NiLi8 in I4/mmm by PET-OMat-S (machine-learned potential) -> Voigt–Reuss–Hill shear modulus 8.17 GPa, isotropic Young's modulus in the Voigt–Reuss–Hill (VRH) scheme 21.41 GPa, elastic constant C11 33.53 GPa, elastic constant C12 7.90 GPa, elastic constant C13 15.09 GPa, elastic constant C33 25.94 GPa
SnPb2STe2 in I4/mmm, P = 1.5 GPa by HSE06 -> calculated E_g (direct) 0.458 eV
CoSbS in P21/c by LAK -> calculated E_g (direct) 0.611 eV; vs expt.: CoSbS (pararammelsbergite type, Pbca): band gap 0.5 eV (thermal gap, from data above 600 K, resistivity vs temperature)
Hf3SiO in Cmcm, [100]–[010] shear strain: +6.75% by r²SCAN -> average DOS within approximately ±0.2 eV of the Fermi level 0.266 states/eV per atom, energy difference ΔE with respect to the unstrained lattice 28.33 meV/atom, τ_shear 8.572 GPa
RuIr3O8 in Immm, +3% strain along the [100] axis, no transverse cell relaxation by r2SCAN-L -> calculated VBM–CBM gap 0.00 eV
AgTlCoCl4 in I-4, spins up-up-down by r²SCAN -> calculated VBM–CBM gap 1.81 eV
AlNb2N in P63/mmc by r2SCAN+rVV10 -> average DOS within approximately ±0.2 eV of the Fermi level 0.262 states/eV per atom
Rb3TaSeTe3 in Cmc21, Cm order with 40% unlike pairs by r²SCAN -> reciprocal of the direction-averaged inverse hole effective mass 0.978 mₑ
AuMgCa2N in P4/mmm, constrained to the Ca2MgZnN lattice by HSE06 -> bulk modulus B_0 56 GPa
CoPd2Sc in P4/mmm by MS2 -> volume per atom 15.0 Å3/atom
Co2Ti2SiGe in Pmc21, Pmc21-type order, 67% pairs of dissimilar atoms by r2SCAN+rVV10 -> average DOS within approximately ±0.4 eV of the Fermi level 0.708 states/eV per atom
CoFe4Nb in F-43m by PET-OMat-S (machine-learned potential) -> bulk modulus B_0 178 GPa